Compound	System	Method	Remark	Energy of segregation from the centre of the film (negative if favourable) [eV per Nd]
freestanding (001)-oriented monoclinic Hf₀.₅Zr₀.₅O₂ (P21/c) thin film with a thickness of 6 cation layers	Hf–Zr plane-alternated film, 2×1 periodicity, bare, 2 Nd_Hf and 1 V_O per cell of area 53 Å², dopants in the surface cation layer on the lower-vacuum-level side of the undoped film	r2SCAN+rVV10	this method missed its lab check; includes a lasting rearrangement of the host	-0.951
freestanding (1̄11)-oriented monoclinic ZrO₂ (P21/c) thin film with a thickness of 6 cation layers	2 substitutional Nd (surface-layer Zr site) and 1 V_O per 44 Å² supercell, clean slab	PBEsol on r2SCAN+rVV10 geometries	the same calculation in r2SCAN+rVV10 missed its lab check	-1.153
self-supporting (101)-cut sheet of tetragonal anatase (I41/amd) TiO₂ made up of 6 layers of cations	dopants in the second cation layer: 2 Nd for Ti and 1 O vacancy in a bare 2×1 cell of 39 Å²	LDA on r2SCAN+rVV10 geometries	the same calculation in r2SCAN+rVV10 missed its lab check; includes a move of the O vacancy to the surface	-0.229